DFT results

Q: What does r2SCAN give for SrCaYBiO<sub>6</sub> in #16?
A: The mean net atomic charge of Sr from Bader analysis is 1.64 e, the mean net atomic charge of Ca from Bader analysis is 1.63 e, the mean net atomic charge of Y from Bader analysis is 2.22 e, the mean net atomic charge of Bi from Bader analysis is 2.62 e and the mean net atomic charge of O from Bader analysis is -1.35 e.

Q: What does r2SCAN give for Mn<sub>2</sub>ZnAl in #123?
A: The formation enthalpy is -0.20 eV atom⁻¹.

Q: What does r2SCAN+rVV10 give for K<sub>4</sub>Nb<sub>2</sub>OS<sub>10</sub> in #29?
A: The mean net atomic charge of K from Bader analysis is 0.85 e, the mean net atomic charge of Nb from Bader analysis is 2.08 e, the mean net atomic charge of O from Bader analysis is -1.08 e and the mean net atomic charge of S from Bader analysis is -0.65 e.

In experiments on La3Ga5SiO14 (langasite, P321), the density is 5.739 g/cm³ (single crystal).
Task: estimate the r2SCAN result for LGS in #143.
Answer: elastic shear modulus 45.6 GPa, modulus of elasticity 118 GPa, Poisson's ratio (μ) 0.29, density 5.73 g/cm³, incompressibility K 93.9 GPa and universal anisotropic index 0.73

Q: What does r2SCAN+rVV10 shifted to the HSE06 gap give for C14H15NO2S2 in P21?
A: The RI at 589 nm (23° from the c axis) is 1.64, the refractive index at 589 nm in a direction 43° from the a axis is 1.85 and the refractive index n along [010] at λ = 589 nm is 1.88.

Task: estimate the r2SCAN+rVV10 result for C<sub>18</sub>H<sub>20</sub>CuN<sub>2</sub>O<sub>4</sub> in #2.
Answer: B/G ratio 2.45, longitudinal wave velocity 3.51 km s⁻¹, transverse speed of sound 1.80 km s⁻¹, average sound speed v<sub>avg</sub> 2.02 km s⁻¹, Debye temperature T<sub>D</sub> 293 K and minimum lattice thermal conductivity 0.94 W/mK

Task: estimate the r2SCAN+U result for K<sub>2</sub>Cr<sub>2</sub>SnO<sub>6</sub> in #12.
Answer: hole effective mass at 3° from the a axis 7.0 m_0, m<sub>h</sub>* (∥ b) 19 m_0 and hole effective mass at 3° from the normal to the ab plane 27 m_0

Task: estimate the r2SCAN result for La<sub>2</sub>Ti<sub>2</sub>O<sub>5</sub>Se<sub>2</sub> in #12.
Answer: bulk modulus K 79 GPa

Task: estimate the r2SCAN result for TiNbMoCo in #216.
Answer: average Bader volume per Ti atom 10.1 Å³, average Bader volume per Nb atom 14.9 Å³, average Bader volume per Mo atom 19.4 Å³ and average Bader volume per Co atom 15.6 Å³

Task: estimate the r2SCAN result for Pd<sub>4</sub>SnSb<sub>3</sub> in #44.
Answer: reflectivity at 450 nm 55 %, reflectivity at 550 nm 69 %, reflectivity at 633 nm 71 % and reflectivity at 650 nm 70 %

Q: What does r2SCAN give for Ca<sub>3</sub>Ge<sub>5</sub> in #189?
A: The real permittivity ε′ at 633 nm is 12 and the imaginary part of the relative permittivity at 633 nm is 23.

Task: estimate the r2SCAN result for Sr3ZnGe2O8 in P-3m1.
Answer: formation enthalpy -2.46 eV atom⁻¹

Task: estimate the r2SCAN+rVV10 result for BaRhBiSb in #63.
Answer: electric field gradient V<sub>zz</sub> at Bi -60.9 ×10²¹ V/m², η of the EFG at Bi 0.52, unsigned quadrupole coupling constant (QCC) of Bi 621 MHz, highest Bi NQR frequency 101 MHz, electric field gradient V<sub>zz</sub> at Sb -16.9 ×10²¹ V/m² and η of the EFG at Sb 0.14

Q: What does r2SCAN give for PbSn(PO<sub>4</sub>)<sub>2</sub> in #14?
A: The C<sub>44</sub> is 62.9 GPa, the C<sub>55</sub> is 42.8 GPa, the C<sub>66</sub> is 48.3 GPa, the C<sub>15</sub> is 9.0 GPa, the C<sub>25</sub> is 12.5 GPa and the C<sub>35</sub> is 15.4 GPa.

Task: estimate the r2SCAN result for IrPtZn<sub>6</sub> in #69.
Answer: interband part of Im ε(ω) at a photon energy of 0.5 eV 108, interband part of Im ε(ω) at a photon energy of 0.75 eV 45, interband part of Im ε(ω) at a photon energy of 1 eV 32, interband part of Im ε(ω) at a photon energy of 1.25 eV 27, interband part of Im ε(ω) at a photon energy of 1.5 eV 24 and interband part of Im ε(ω) at a photon energy of 2 eV 15

Task: estimate the r2SCAN result for NaAc(SO4)2 in P-1.
Answer: electric field gradient V<sub>zz</sub> at Na 0.55 ×10²¹ V/m², η of the EFG at Na 0.82, unsigned quadrupole coupling constant (QCC) of Na 1.38 MHz, highest Na NQR frequency 0.764 MHz, electric field gradient V<sub>zz</sub> at Ac -5.33 ×10²¹ V/m² and η of the EFG at Ac 0.78

Task: estimate the r2SCAN result for NiPdSi in #189.
Answer: bare Drude plasma energy 3.75 eV, minimum unscreened ħω_p over polarizations 3.59 eV, ħω of the lowest plasmon 18.43 eV, quasi-static Q<sub>LSPR</sub> (−ε<sub>1</sub>/ε<sub>2</sub>) at 633 nm 0.16, solar absorptance of an opaque sample 45 % and fraction of daylight transmitted by a 10-nm-thick film 27 %

Q: What does r2SCAN give for GaPO4 in I-4?
A: The electron density-of-states effective mass is 0.55 m_0, the conduction-band effective DOS at 300 K is 1e+19 cm⁻³, the gap to the next-higher conduction band is 3.71 eV, the hole effective mass m<sub>p</sub>* is 9.1 m_0, the hole density-of-states effective mass is 19 m_0 and the VB effective density of states at 300 K is 2e+21 cm⁻³.

Q: What does r2SCAN+rVV10 give for Y<sub>2</sub>PdTe in #166?
A: The electric field gradient V<sub>zz</sub> at Y is -2.92 ×10²¹ V/m², the η of the EFG at Y is 0.00, the electric field gradient V<sub>zz</sub> at Pd is 0.57 ×10²¹ V/m², the η of the EFG at Pd is 0.00, the unsigned quadrupole coupling constant (QCC) of Pd is 9.06 MHz and the highest Pd NQR frequency is 2.72 MHz.

Q: What does r2SCAN shifted to the HSE06 gap give for CeGaSbO6 in P-31c?
A: The refractive index n (λ → ∞) is 2.06, the high-frequency dielectric constant is 4.24, the refractive index n (λ = 589 nm) is 2.13, the birefringence Δn at long wavelengths is 0.020, the optical birefringence at 589 nm is 0.031 and the Abbe value is 18.

Q: What does r2SCAN give for ScAu<sub>2</sub>Sb in #123?
A: The average Bader volume per Sc atom is 11.2 Å³, the average Bader volume per Au atom is 22.1 Å³ and the average Bader volume per Sb atom is 24.2 Å³.

Q: What does r2SCAN give for VMn<sub>2</sub>NiP<sub>2</sub> in #26?
A: The Ni–P nearest-neighbor distance is 2.20 Å, the Mn–P nearest-neighbor distance is 2.28 Å and the V–P nearest-neighbor distance is 2.44 Å.

Q: What does r2SCAN give for CuNiSe4 in C2/m?
A: The Cu 3d PDOS at E<sub>F</sub> (states/eV/Cu atom) is 0.18, the Ni 3d PDOS at E<sub>F</sub> (states/eV/Ni atom) is 0.42 and the Se 4p PDOS at E<sub>F</sub> (states/eV/Se atom) is 0.38.

Task: estimate the r2SCAN result for TiTa2Nb2B6 in Cmmm.
Answer: occupation n_3d per Ti atom 2.8, occupied Ti 3d band center relative to the Fermi level -3.18 eV, occupation n_5d per Ta atom 3.9, occupied Ta 5d band center relative to the Fermi level -3.40 eV, occupation n_4d per Nb atom 4.1 and occupied Nb 4d band center relative to the Fermi level -3.23 eV